Computed values

monoclinic C6H6CaCl2N2O (space group Pc) | r2SCAN+rVV10 and r2SCAN | Fröhlich polaron constant α of conduction electrons: 4.85 | polaron binding energy for electrons: 180 meV | Fröhlich polaron coupling constant for holes: 9.67 | averaged LO-phonon energy E_LO: 35 meV
3C-SiC (space group F-43m) | r2SCAN meta-GGA | average linear coefficient of thermal expansion (CTE) at 100 K: 0.2 10⁻⁶/K | average linear coefficient of thermal expansion (CTE) at 200 K: 1.2 10⁻⁶/K | average linear coefficient of thermal expansion (CTE) at 300 K: 2.5 10⁻⁶/K | average linear coefficient of thermal expansion (CTE) at 400 K: 3.4 10⁻⁶/K | average linear coefficient of thermal expansion (CTE) at 500 K: 4.0 10⁻⁶/K | average linear coefficient of thermal expansion (CTE) at 700 K: 4.6 10⁻⁶/K; vs lab value: linear thermal expansion coefficient 4.4 10⁻⁶/K (β, ceramic, sintered with B and C additives)